DFT results

[optB88-vdW//rev-vdW-DF2] HCO_ads → CH_ads + O_ads on silicon-terminated TiSi2(111) with the C54 structure (remark: the same calculation in rev-vdW-DF2 missed its lab check; the surface itself rearranges; no saddle, as the path falls straight to the products): Ea along the proposed path (from the adsorbed reactant) = 0.44 eV
[scalar-relativistic MP2] an isolated pair of neutral Cs and Re atoms, lowest electronic state found, spin-unrestricted (remark: unlike r2SCAN's): 2M_S at R = 0.7 Å = 0.00, 2M_S at R = 1.2 Å = 0.00, 2M_S at R = 1.8 Å = 2